DFT results

r²SCAN+D3(BJ) gives OI2 in I4_1/amd, No. 141 (under an applied pressure of 0.5 GPa) an average DOS within approximately ±0.4 eV of the Fermi level of 0.575 states/eV per atom.
AM05 predicts that Na2Se in Pn-3m (remark: doubtful) has a mh* (harmonic average over directions) of 1.144 m_0.
PET-MAD-S 1.6 (machine-learned potential) predicts that ordered YTe0.5S0.5 in R-3m, No. 166 has a lowest optical phonon frequency at Γ (imaginary shown as negative) of 118.5 cm-1.
HSE06 gives magnesium cyanamide in R-3m, No. 166 (-1.5% biaxial strain in (11-20), no Poisson relaxation) (remark: doubtful) an electron effective mass of 0.87 m_0.
HSE06 predicts that Cd2HgSe2Te in P3m1, No. 156 has an electron effective mass of 0.06 m_0.
PBEsol predicts that Ag3Zn6Ga2BO12 in I222, No. 23 (+2.25% biaxial strain in (010), no Poisson relaxation) has a theoretical energy band gap of 0.00 eV.
r2SCAN predicts that Nb5CrC3N3 in P3m1, No. 156 has an average DOS within approximately ±0.4 eV of the Fermi level of 0.438 states/eV per atom.
PBEsol predicts that L12 Pt3Ag in Pm-3m (-1% uniaxial strain along [110]) has a theoretical energy band gap of 0.00 eV.